Calculated properties

DFT-r2SCAN run on CaCd3 (Pm-3m) finished: E_f = -0.23 eV per atom; vs experiment: CaCd3 (phase not stated): formation enthalpy = -126 kJ/mol
r2SCAN+rVV10 run on BiPb2Cl (R-3m) finished: E_f = -0.48 eV per atom
r2SCAN+U run on ilmenite-type MnMgO3 finished: E_f = -2.39 eV per atom
r2SCAN+rVV10 run on La2H5 (P4/mmm) finished: E_f = -0.73 eV per atom
DFT-r2SCAN run on Cu2LaLiP2 (P-3m1) finished: E_f = -0.92 eV per atom
DFT-r2SCAN run on BePt2Sr2 (Immm) finished: E_f = -0.73 eV per atom
DFT-PBEsol run on LaIr2B2 (I4/mmm) finished: E_f = -0.67 eV per atom
DFT-PBE run on Ag3Cs3Sb2 (R-3m) finished: E_f = -0.36 eV per atom
DFT-PBEsol run on GaRu2LaGe (I4mm) finished: E_f = -0.55 eV per atom
DFT-HSE06 run on TlNaO2 (R-3m) finished: E_f = -1.01 eV per atom
r2SCAN+U run on delafossite cuprous ferrite (R-3m) finished: E_f = -1.26 eV per atom; vs experiment: formation enthalpy = -127.3 kcal/mol, or -1.38 eV/atom (single crystal, 298 K)
DFT-r2SCAN run on Al2Pt2NiSr (Cmmm) finished: E_f = -0.91 eV per atom
DFT-PBE run on ReZrSi (P-62m) finished: E_f = -0.77 eV per atom
DFT-r2SCAN run on perovskite RhErO3 finished: E_f = -2.49 eV per atom
DFT-r2SCAN run on AlGaNi (F-43m) finished: E_f = -0.40 eV per atom
r2SCAN+rVV10 run on Mg2CaI3Br3 (P31m) finished: E_f = -1.64 eV per atom
r2SCAN+rVV10 run on Ag5Li2F (R-3m) finished: E_f = -0.81 eV per atom
DFT-r2SCAN run on α-cristobalite gallium phosphate finished: E_f = -2.31 eV per atom; vs experiment: GaPO4 (trigonal, P3121): formation enthalpy = -1413 kJ/mol
r2SCAN+rVV10 run on ordered LiBr0.5Cl0.5O2 (Cm) finished: E_f = -0.76 eV per atom
DFT-HSE06 run on cubic silicon diphosphide finished: E_f = -0.15 eV per atom
r2SCAN+rVV10 run on ordered Sn2.5Si0.5O6P (Cc) finished: E_f = -2.04 eV per atom
DFT-r2SCAN run on PtSc (P213) finished: E_f = -1.21 eV per atom; vs experiment: PtSc (phase not stated): formation enthalpy = -209.6 kJ/mol (298 K, high temperature calorimetry)
HSE06+D3 run on hafnium nitride iodide (Pmmn) finished: E_f = -1.59 eV per atom
DFT-PBEsol run on AgPd2H (P-3m1) finished: E_f = -0.13 eV per atom